Simulation summary

Within PBEsol+DMFT, AgNi2AlO4 [I-42m] is found to have a max. long-lived d moment (PM state) of 1.910 μ_B and an instantaneous d-shell moment (maximum over sites) of 1.939 μ_B.

Within PBEsol+DMFT, cubic Nb₃Sn is found to have a max. long-lived d moment (PM state) of 0.180 μ_B, an instantaneous d-shell moment (maximum over sites) of 1.746 μ_B and a quasiparticle mass enhancement of 1.136.

L12 Fe₃Ga ((001) plane strained biaxially by +2%, remaining dimensions unchanged) was studied in PBEsol+DMFT, where its max. long-lived d moment (PM state) equals 1.991 μ_B and its instantaneous d-shell moment (maximum over sites) equals 2.436 μ_B.

Within PBEsol+DMFT, TiTaMnNi [F4̄3m, cubic] is found to have a max. long-lived d moment (PM state) of 0.149 μ_B, an instantaneous d-shell moment (maximum over sites) of 1.815 μ_B and a quasiparticle mass enhancement of 1.245.

Ca2ZnRu2 [C2/m] was studied in PBEsol+DMFT, where its max. long-lived d moment (PM state) equals 0.081 μ_B, its instantaneous d-shell moment (maximum over sites) equals 1.366 μ_B and its quasiparticle mass enhancement equals 1.147.

Within PBEsol+DMFT, LaNi₅Al₂ [I4/mmm, tetragonal] is found to have a max. long-lived d moment (PM state) of 0.054 μ_B, an instantaneous d-shell moment (maximum over sites) of 1.005 μ_B and a quasiparticle mass enhancement of 1.273.

Within PBEsol+DMFT, CoNiCuAl₂ [P3m1, trigonal] is found to have a max. long-lived d moment (PM state) of 0.214 μ_B, an instantaneous d-shell moment (maximum over sites) of 1.370 μ_B and a quasiparticle mass enhancement of 1.325.

Ba2SrMn2O8 [R-3m] (+1.5% biaxial strain in the (0001) plane, other dimensions held) was studied in PBEsol+DMFT, where its max. long-lived d moment (PM state) equals 1.813 μ_B and its instantaneous d-shell moment (maximum over sites) equals 2.298 μ_B.

MgMn₂Se₂Te [Imm2, orthorhombic] was studied in PBEsol+DMFT (remark: not the ground state), where its max. long-lived d moment (PM state) equals 4.834 μ_B and its instantaneous d-shell moment (maximum over sites) equals 4.851 μ_B.

Within PBEsol+DMFT, wurtzite-derived Zn₃MoN₄ is found to have a max. long-lived d moment (PM state) of 0.000 μ_B and an instantaneous d-shell moment (maximum over sites) of 1.651 μ_B.

Within PBEsol+DMFT, ZrNi6Si4 [P-6m2] is found to have a max. long-lived d moment (PM state) of 0.066 μ_B, an instantaneous d-shell moment (maximum over sites) of 0.979 μ_B and a quasiparticle mass enhancement of 1.175.

Within PBEsol+DMFT, Fe₂Co₃Ni [C2/m, monoclinic] is found to have a max. long-lived d moment (PM state) of 1.768 μ_B and an instantaneous d-shell moment (maximum over sites) of 2.361 μ_B.

Cs₂PdSe₂ [Immm, orthorhombic] was studied in PBEsol+DMFT, where its max. long-lived d moment (PM state) equals 0.003 μ_B and its instantaneous d-shell moment (maximum over sites) equals 0.770 μ_B.

Within PBEsol+DMFT, ZrWCoSi₂ [I4̄m2, tetragonal] is found to have a max. long-lived d moment (PM state) of 0.615 μ_B, an instantaneous d-shell moment (maximum over sites) of 1.520 μ_B and a quasiparticle mass enhancement of 1.528.

TiAl4 [I4/m] was studied in PBEsol+DMFT, where its max. long-lived d moment (PM state) equals 0.230 μ_B, its instantaneous d-shell moment (maximum over sites) equals 1.679 μ_B and its quasiparticle mass enhancement equals 1.121.

VS₂ [R3̄m, rhombohedral] was studied in PBEsol+DMFT, where its max. long-lived d moment (PM state) equals 0.434 μ_B, its instantaneous d-shell moment (maximum over sites) equals 1.829 μ_B and its quasiparticle mass enhancement equals 1.439.

Within PBEsol+DMFT, ZnTiN₂ [I4̄2d, tetragonal] is found to have a max. long-lived d moment (PM state) of 0.026 μ_B and an instantaneous d-shell moment (maximum over sites) of 1.337 μ_B.

Within PBEsol+DMFT, PdNi₄AlP [P4/mmm, tetragonal] is found to have a max. long-lived d moment (PM state) of 0.035 μ_B, an instantaneous d-shell moment (maximum over sites) of 0.982 μ_B and a quasiparticle mass enhancement of 1.263.

SrPbV₂O₈ [P3̄, trigonal] (with the lattice vectors of SrGeV₂O₈) was studied in PBEsol+DMFT, where its max. long-lived d moment (PM state) equals 0.000 μ_B and its instantaneous d-shell moment (maximum over sites) equals 1.479 μ_B.

Mn2FeZn [P4/mmm] was studied in PBEsol+DMFT, where its max. long-lived d moment (PM state) equals 2.541 μ_B and its instantaneous d-shell moment (maximum over sites) equals 2.991 μ_B.

Sr₂RuGa [R3m, rhombohedral] ((0001) plane strained biaxially by +1.5%, remaining dimensions unchanged) was studied in PBEsol+DMFT, where its max. long-lived d moment (PM state) equals 0.115 μ_B, its instantaneous d-shell moment (maximum over sites) equals 1.387 μ_B and its quasiparticle mass enhancement equals 1.096.

Within PBEsol+DMFT, orthorhombic PdSi is found to have a max. long-lived d moment (PM state) of 0.000 μ_B, an instantaneous d-shell moment (maximum over sites) of 0.780 μ_B and a quasiparticle mass enhancement of 1.013.

Within PBEsol+DMFT, TlMnF6 [R-3] (on the lattice of TlCoF6) (remark: doubtful: the result may owe much to the strain of another method's geometry) is found to have a max. long-lived d moment (PM state) of 2.952 μ_B and an instantaneous d-shell moment (maximum over sites) of 3.089 μ_B.

WMoSi4C6 [P3m1] was studied in PBEsol+DMFT, where its max. long-lived d moment (PM state) equals 0.161 μ_B, its instantaneous d-shell moment (maximum over sites) equals 1.750 μ_B and its quasiparticle mass enhancement equals 1.060.

Within PBEsol+DMFT, YRuZnSi₂ [I4̄m2, tetragonal] is found to have a max. long-lived d moment (PM state) of 0.166 μ_B, an instantaneous d-shell moment (maximum over sites) of 1.422 μ_B and a quasiparticle mass enhancement of 1.108.

Within PBEsol+DMFT, Ta₂Co₃Cu [R3̄m, rhombohedral] is found to have a max. long-lived d moment (PM state) of 0.218 μ_B, an instantaneous d-shell moment (maximum over sites) of 1.482 μ_B and a quasiparticle mass enhancement of 1.309.

Ti₃Ru [Fm3̄m, cubic] was studied in PBEsol+DMFT, where its max. long-lived d moment (PM state) equals 0.673 μ_B, its instantaneous d-shell moment (maximum over sites) equals 1.771 μ_B and its quasiparticle mass enhancement equals 1.389.

Within PBEsol+DMFT, Mn₂NiAl₃ [P4/mmm, tetragonal] is found to have a max. long-lived d moment (PM state) of 2.203 μ_B and an instantaneous d-shell moment (maximum over sites) of 2.718 μ_B.

GeMoTe₃ [R3̄, rhombohedral] was studied in PBEsol+DMFT, where its max. long-lived d moment (PM state) equals 2.734 μ_B and its instantaneous d-shell moment (maximum over sites) equals 3.026 μ_B.

HRhO₂ [Pmn2₁, orthorhombic] was studied in PBEsol+DMFT, where its max. long-lived d moment (PM state) equals 0.023 μ_B and its instantaneous d-shell moment (maximum over sites) equals 1.006 μ_B.

CoAl₄ [I4/mmm, tetragonal] ([110]–[001] shear strain: +2.25%) was studied in PBEsol+DMFT, where its max. long-lived d moment (PM state) equals 0.129 μ_B, its instantaneous d-shell moment (maximum over sites) equals 1.297 μ_B and its quasiparticle mass enhancement equals 1.175.

Ni₂RhAl [P4/mmm, tetragonal] was studied in PBEsol+DMFT, where its max. long-lived d moment (PM state) equals 0.207 μ_B, its instantaneous d-shell moment (maximum over sites) equals 1.141 μ_B and its quasiparticle mass enhancement equals 1.671.